Calculations on Nb2Mn3Si (space group R-3m) with HSE06 (remark: doubtful: the cells may be in different spin or electronic states, so their differences needn't come from the stated change) yield an E$_{f}$ of 0.0 eV/atom.
With optB88-vdW, we obtain for WRh3 (space group P63/mmc) a density of states within about 0.2 eV of the Fermi energy of 0.768 states/eV per atom.
With SevenNet-l3i5 (machine-learned potential), we obtain for LiO8 (space group F222) (remark: without LO-TO splitting) a highest Γ-point phonon frequency of 1452 1/cm.
Calculations on Li$_{2}$CdCl$_{2}$Br$_{2}$ (space group Cmmm, No. 65) with r2SCAN (remark: doubtful) yield a m$_{h}$* (harmonic average over directions) of 0.789 m0.
Calculations on HfPt$_{2}$Se$_{6}$ (space group R$\bar{3}$, No. 148) with vdW-DF3-opt2 yield an average volume per atom of 23 Å³ per atom.
Calculations on Ru$_{3}$WO$_{8}$ (space group Immm, No. 71) with SevenNet-l3i5 (machine-learned potential) (remark: without LO-TO splitting) yield a highest Γ-point phonon frequency of 733 1/cm.
Calculations on BaMnWO$_{6}$ (space group P312, No. 149) (uniaxial strain ε = -1% along [11$\bar{2}$0]) with LAK yield a largest atomic spin magnetic moment of 2.882 μB.
Calculations on CaAg$_{5}$Ga (space group I$\bar{4}$m2, No. 119) with r2SCAN yield a density of states within about 0.2 eV of the Fermi energy of 0.356 states/eV per atom.